DFT results

According to PBEsol, NbCu2Al (space group No. 123) has a heat of formation of -0.13 eV atom⁻¹.
At the r2SCAN level, Zr3NbAl2C2 (space group No. 156) (under biaxial strain of +1% in the (0001) plane) shows a density of electronic states g(E) within roughly 0.2 eV on either side of the Fermi level of 0.363 states/eV per atom, a total energy per atom referenced to zero strain of 2.664 meV per atom and a mean in-plane stress σ∥ (positive = tensile) of 2.699 GPa.